Computed values

* Cl diffusion along the (10-12)[1-210] symmetric tilt grain boundary in hcp Ru: r2SCAN meta-GGA (remark: this method missed its lab check) E_segr vs the solute in its ground-state site in bulk Ru (<0 = bound) -1.04 eV